DFT results

Compound	System	Functional	Remark	Axial ZFS D_SS from the spin-spin interaction alone [MHz]	Absolute value of the rhombic ZFS parameter E (spin-spin part) [MHz]
4H-SiC	complex of a Si vacancy defect and the H interstitial (Vac_Si–Hᵢ), 4H polytype, charge -1, spin 1, on the hexagonal site of Si, about C3v symmetry	r2SCAN on HSE06 geometries	such values missed their lab check; not corrected for spin contamination	2055	0.00